Calculated properties

| Formula | Symmetry | Method | Shear modulus μ [GPa] | Young modulus [GPa] | Poisson ratio (ν) | Density [g cm⁻³] | Modulus of hydrostatic compression [GPa] | Universal elastic anisotropy (AU) |
|---|---|---|---|---|---|---|---|---|
| Ca4MgGa2 | No. 166 | DFT (r2SCAN) | 14.2 | 37.0 | 0.30 | 2.68 | 31.2 | 3.2 |